Simulation summary

compound	system	theory	remark	0/-1 CTL referenced to the 4H-SiC VBM [eV]	-1/-2 CTL referenced to the 4H-SiC VBM [eV]
interface-adjacent O vacancy in the SiO2/4H-SiC(1-100) heterostructure	4.6 Å deep in the a-SiO2 layer measured from interface 2, bonded to 2 Si	HISS	one site in one model; one charge is only metastable; the same calculation in HSE06 missed its lab check	3.82	4.36